Within RPBE at r2SCAN's lattice, the gallium-hydrogen pair (Ga$_{\mathrm{Al}}$–H$_{\mathrm{i}}$) in α-Al$_2$O$_3$ [R$\bar{3}$c, #167] (charge +1, C1 symmetry, local vibrational mode: the 2nd highest of 3, a bend or wag of H across its bond to O) is found to have a harmonic wavenumber of 1252 cm-1.
The carbon-hydrogen pair (C$_{\mathrm{i}}$–H$_{\mathrm{i}}$) in 4H-SiC (4H polytype, charge 0, Cs symmetry, local vibrational mode: the highest of 7, mainly a stretch of C-H) was studied in r2SCAN meta-GGA, where its harmonic wavenumber equals 2919 cm-1, its harmonic wavenumber (D in place of the defect's H) equals 2136 cm-1 and its harmonic wavenumber (¹³C in place of ¹²C at the defect's C) equals 2912 cm-1.
The band of the torsion of OH bonded to Hf (one mode per cell) at the reacting site before the step Hf-O-H* + SiH3(NiPr2) → Hf-O-SiH3* + HNiPr2 (earlier: HfCl4 binds at O-H and loses Cl as HCl, then H2O replaces the grafted group's Cl with OH, releasing HCl (three times)) on (101) surface of α-cristobalite SiO$_2$ with 4.9 Q³ silanols/nm² (cell area 1.6 nm²) was studied in r2SCAN+rVV10 (remark: such values missed their lab check in r2SCAN+rVV10; less sure, as it couples to atoms that were held), where its harmonic wavenumber equals 429 cm-1 and its harmonic wavenumber with D in place of H equals 328 cm-1.
Within ωB97X-D3(BJ), gaseous HCOF⁻ (doublet, anion of: formyl fluoride) (remark: the ion is at best metastable) is found to have a harmonic wavenumber (mode 1 of 6 in ascending order) of 460 cm-1, a harmonic wavenumber (mode 2 of 6 in ascending order) of 667 cm-1, a harmonic wavenumber (mode 3 of 6 in ascending order) of 1016 cm-1, a harmonic wavenumber (mode 4 of 6 in ascending order) of 1243 cm-1, a harmonic wavenumber (mode 5 of 6 in ascending order) of 1531 cm-1 and a harmonic wavenumber (mode 6 of 6 in ascending order) of 2722 cm-1.